Simulation summary

With GGA-PBEsol, we obtain for ordered In0.25Ga0.75N in P63mc (+3.38% shear strain between [1-100] and [0001]) an energy relative to the unstrained cell of 3.385 meV/atom and a shear stress of 2.612 GPa.
With MACE-MPA-0 (machine-learned potential), we obtain for La2CdMoO6 in R-3 (-3% biaxial strain in the (0001) plane) an energy relative to the unstrained cell of 20.77 meV/atom and a mean in-plane stress, positive in tension of -7.700 GPa.
With GGA-PBEsol, we obtain for Ge5C3 in Cm (+3% biaxial strain in the (001) plane) (remark: doubtful) an energy relative to the unstrained cell of 15.66 meV/atom.
Calculations on Ti8C5 in R-3m (-1% biaxial strain in the (11-20) plane) with PET-OMat-S (machine-learned potential) yield an energy relative to the unstrained cell of 2.759 meV/atom and a mean in-plane stress, positive in tension of -3.611 GPa.
Calculations on CoAg in P3m1 (-1% biaxial strain in the (0001) plane) with SevenNet-l3i5 (machine-learned potential) yield an energy relative to the unstrained cell of 2.472 meV/atom and a mean in-plane stress, positive in tension of -2.817 GPa.
Calculations on zinc-blende SiC (-1% biaxial strain in the (001) plane) with GGA-PBE yield an energy relative to the unstrained cell of 2.855 meV/atom and a mean in-plane stress, positive in tension of -4.408 GPa.
With PET-OMAD-S (machine-learned potential), we obtain for ordered Hf0.25Ti0.75O2 in Cm (-2.25% biaxial strain in the (001) plane) an energy relative to the unstrained cell of 11.93 meV/atom and a mean in-plane stress, positive in tension of -6.493 GPa.
With PET-MAD-S 1.6 (machine-learned potential), we obtain for In2AlSb2As in P3m1 (+2.4% biaxial strain in the (0001) plane, other dimensions held) an energy relative to the unstrained cell of 12.51 meV/atom and a mean in-plane stress, positive in tension of 2.586 GPa.
Calculations on ordered Si0.5Ge0.5 in Pmna (-3% biaxial strain in the (001) plane, other dimensions held) with Tersoff (force field) yield an energy relative to the unstrained cell of 25.45 meV/atom and a mean in-plane stress, positive in tension of -6.806 GPa.
With rigid-ion Morse (force field), we obtain for ordered Ba0.5Ca0.5TiO3 in Fm-3m (+2% biaxial strain in the (110) plane) an energy relative to the unstrained cell of 10.26 meV/atom and a mean in-plane stress, positive in tension of 6.558 GPa.
Calculations on MgPbS2 in Pmmn (+1% uniaxial strain along [100]) with MACE-MPA-0 (machine-learned potential) yield an energy relative to the unstrained cell of 0.565 meV/atom and a uniaxial stress, positive in tension of 0.797 GPa.
Calculations on a sheet of Sn2TeSSe2 (-0.75% biaxial strain in its plane) with MACE-MPA-0 (machine-learned potential) yield an energy relative to the unstrained cell of 1.062 meV/atom and a mean in-plane stress, positive in tension of -0.526 N/m.
Calculations on KO3Cl in Pnma (+2.25% shear strain between [001] and [100]) with DFT-LDA yield an energy relative to the unstrained cell of 0.185 meV/atom and a shear stress of 0.179 GPa.
With PET-MAD-S 1.6 (machine-learned potential), we obtain for Hf3TiVN5 in Imm2 (-1% uniaxial strain along [010]) an energy relative to the unstrained cell of 1.913 meV/atom and a uniaxial stress, positive in tension of -5.616 GPa.
Calculations on Al2PSb in R3m (-0.8% biaxial strain in the (0001) plane) with GGA-PBE yield an energy relative to the unstrained cell of 1.390 meV/atom and a mean in-plane stress, positive in tension of -1.112 GPa.
Calculations on TiMo2 in Fmmm (+1% biaxial strain in the (010) plane) with MACE-MPA-0 (machine-learned potential) yield an energy relative to the unstrained cell of 3.051 meV/atom and a mean in-plane stress, positive in tension of 3.004 GPa.